First-principles data

* rubidium potassium gold carbide RbKAu$_2$C$_4$ (I4/mmm): GW (G₀W₀@r2SCAN) calculated VBM–CBM gap 3.5 eV
* MgCd2Zn2O5 (R3m): DFT (PBEsol) calculated VBM–CBM gap 0.2 eV
* AlGa$_2$NP$_2$ (Imm2), at 2 GPa: r2SCANh calculated VBM–CBM gap 1.3 eV
* lanthanum zinc nitride LaZnN (P4$_2$/mmc), on the lattice of LaNiN: HSE06 hybrid DFT calculated VBM–CBM gap 0.0 eV
* BP (P-6m2), -2% uniaxial strain along [1-100]: HISS calculated VBM–CBM gap 1.2 eV; vs experimental value: unstrained BP (adamantine, F-43m): band gap 2.0 eV (300 K)
* intermetallic Sc$_2$AuIn (P4/mmm): HISS calculated VBM–CBM gap 0.0 eV
* MgPSbSi (Cc): rMS-RPBEl calculated VBM–CBM gap 1.2 eV
* intermetallic TaAuPtNi (I$\bar{4}$m2), on the lattice of TaIrPtNi: DFT (PBEsol) calculated VBM–CBM gap 0.0 eV
* RbCdBiI6 (P312), at 3 GPa: DD-PBE0 calculated VBM–CBM gap 3.8 eV
* AgCs$_2$LiO$_4$Th (Cm): HSE06 hybrid DFT calculated VBM–CBM gap 3.7 eV
* La$_2$O$_2$Te (I4/mmm), +1.5% uniaxial strain along [110]: HSE06 hybrid DFT calculated VBM–CBM gap 2.7 eV
* intermetallic HfPtNiGa (P$\bar{6}$m2): HSE06 hybrid DFT calculated VBM–CBM gap 0.0 eV